{"formula": "3C-silicon carbide", "sg": "F-43m", "case": "carbon-site oxygen (OC), 3C polytype, charge +1, spin 1/2, about Td symmetry, nucleus: C with 4 Si at 1.88 to 1.89 Å, 4.66 Å from the atom with the most spin, mean of 12 alike", "xc": "r2SCAN on HSE06 geometries", "remark": "the cell is far too small for this state; in a test radical the isotropic part was over 25% off the all-electron value", "isotropic ¹³C hyperfine coupling a [MHz]": 18.9, "axial ¹³C hyperfine coupling b (A∥ = a + 2b) [MHz]": 0.04}